Computed values

ZrTaSi2As2 (#99); r2SCAN meta-GGA; number of 4d electrons per zirconium atom in filled states 3.2; mean energy of the filled zirconium 4d states measured from the Fermi level -2.53 eV; number of 5d electrons per tantalum atom in filled states 4.1; mean energy of the filled tantalum 5d states measured from the Fermi level -3.04 eV; number of 3p electrons per silicon atom in filled states 2.8; number of 4s electrons per arsenic atom in filled states 1.6
Sr6In5Ga intermetallic (#65); r2SCAN meta-GGA; number of 5s electrons per indium atom in filled states 1.6; mean energy of the filled indium 5s states measured from the Fermi level -5.17 eV; number of 5p electrons per indium atom in filled states 2.6; mean energy of the filled indium 5p states measured from the Fermi level -1.22 eV; number of 4s electrons per gallium atom in filled states 1.7; mean energy of the filled gallium 4s states measured from the Fermi level -5.70 eV
Ca2Au4Zn3 (Cmce); r2SCAN meta-GGA; number of 5d electrons per gold atom in filled states 9.8; mean energy of the filled gold 5d states measured from the Fermi level -4.89 eV; number of 3d electrons per zinc atom in filled states 10; mean energy of the filled zinc 3d states measured from the Fermi level -7.60 eV
C12H13CuN3O6 (#2); r2SCAN+rVV10; number of 2p electrons per carbon atom in filled states 2.7; occupied C 2p band center relative to the valence band maximum -5.43 eV; number of 2p electrons per oxygen atom in filled states 4.7; occupied O 2p band center relative to the valence band maximum -4.45 eV
La2CoNi2 intermetallic (#71); r2SCAN meta-GGA; number of 5d electrons per lanthanum atom in filled states 2.5; mean energy of the filled lanthanum 5d states measured from the Fermi level -2.12 eV; number of 4f electrons per lanthanum atom in filled states 0.2; mean energy of the filled lanthanum 4f states measured from the Fermi level -1.68 eV; number of 3d electrons per cobalt atom in filled states 7.7; mean energy of the filled cobalt 3d states measured from the Fermi level -2.53 eV
Sr2CuMnO3S (#129); r2SCAN meta-GGA; number of 3d electrons per copper atom in filled states 9.8; mean energy of the filled copper 3d states measured from the Fermi level -2.10 eV; number of 3d electrons per manganese atom in filled states 5.0; mean energy of the filled manganese 3d states measured from the Fermi level -3.48 eV; number of 2p electrons per oxygen atom in filled states 5.2; mean energy of the filled oxygen 2p states measured from the Fermi level -3.63 eV
ScSnH (P-6m2); r2SCAN meta-GGA; number of 1s electrons per hydrogen atom in filled states 1.2; mean energy of the filled hydrogen 1s states measured from the Fermi level -5.22 eV
BaYbSi4N7 (#186); r2SCAN meta-GGA; number of 3p electrons per silicon atom in filled states 1.1; occupied Si 3p band center relative to the valence band maximum -4.94 eV; number of 2p electrons per nitrogen atom in filled states 4.5; occupied N 2p band center relative to the valence band maximum -3.29 eV